Simulation summary

1T-PtSe₂-monolayer-supported Fe3 cluster, lowest heaped or upright form / r2SCAN+rVV10 / shortest Fe-Fe distance in the cluster: 2.29 Å / d_min to surface Se: 2.39 Å / sum of the Bader charges of the cluster atoms: 1.41 e / μ_spin(cluster), Hirshfeld: 9.5 μB / energy to detach the cluster from the support with its shape held frozen (positive if bound): 3.31 eV